First-principles data

Compound & Symmetry & Case & Theory & Result \\
\hline
HfSnS4 & P3m1 & +1.5% [1-100] uniaxial strain & HSE06+D3 & lowest zone-center optical phonon frequency (negative if imaginary) 16.48 cm^-1 \\
LaPdInGa2 & I-4m2 & using the LaPdHgGa2 cell parameters & DFT (PBEsol) & lowest zone-center optical phonon frequency (negative if imaginary) 31.60 cm^-1 \\
SrMgIn2Zn2 & P-3m1 & - & DFT (PBEsol) & lowest zone-center optical phonon frequency (negative if imaginary) 44.39 cm^-1 \\
lithium azide & I4/mcm & - & PET-MAD-S 1.6 (machine-learned potential) & lowest zone-center optical phonon frequency (negative if imaginary) -145.1 cm^-1 \\
Sc3Pd2Ni & P4/mmm & -3% [110] uniaxial strain & DFT (PBEsol) & lowest zone-center optical phonon frequency (negative if imaginary) 74.32 cm^-1 \\
ZrRuCoGa & F-43m & - & HISS & lowest zone-center optical phonon frequency (negative if imaginary) 199.9 cm^-1 \\
NbS2F2 & P-1 & at 2 GPa & rVV10 & lowest zone-center optical phonon frequency (negative if imaginary) 121.8 cm^-1 \\
GaPbIO6 & P312 & +1% (0001) biaxial strain, out-of-plane dimension fixed & DFT (PBEsol) & lowest zone-center optical phonon frequency (negative if imaginary) 75.08 cm^-1; relative permittivity ε_r (electronic contribution, averaged over directions) 4.712; orientationally averaged refractive index in the long-wavelength limit 2.171 \\
K2AuH & R-3m & - & PET-MAD-S 1.6 (machine-learned potential) & lowest zone-center optical phonon frequency (negative if imaginary) 82.72 cm^-1 \\
ZrTiTa2Si2 & P4mm & - & hybrid DFT (HSE06) & lowest zone-center optical phonon frequency (negative if imaginary) 131.9 cm^-1 \\
NaIBr2 & P63/mmc & - & DFT (PBEsol) & lowest zone-center optical phonon frequency (negative if imaginary) 11.91 cm^-1 \\
NiAgIn4 & P4/mmm & at p = 3 GPa & DFT (PBEsol) & lowest zone-center optical phonon frequency (negative if imaginary) 80.25 cm^-1 \\